Calculated properties

bixbyite indium oxide in #206, Mg-on-In substitution next to a Mo-on-In substitution, charge +1, spin 1/2, on the In site with 6 O at a mean 2.18 Å and the In site with 6 O at a mean 2.19 Å, about C1 symmetry, nucleus: In with 6 O at 2.12 to 2.29 Å, 3.34 Å from the atom with the most spin; r2SCAN on HSE06 geometries (remark: the sign means little, as η is near 1); indium-115 quadrupole coupling constant eQV_zz/h: -109 MHz